First-principles data

1. Pb3ZnSSe3 (Amm2): r²SCAN+rVV10+SOC m_e* 0.16 m0
2. GaAlN2 (R-3m), at 3 GPa: r2SCAN meta-GGA relative volume change -1.117 %
3. SrMgPd2 (R-3m): HISS near-Fermi-level density of states (DOS, window half-width ≈ 0.2 eV) 0.306 states/eV per atom, average band velocity magnitude at E_F 8.128 10⁵ m/s
4. ordered Hf0.5Zr0.5Si (Amm2): PET-OMAD-S (machine-learned potential) bulk modulus 139 GPa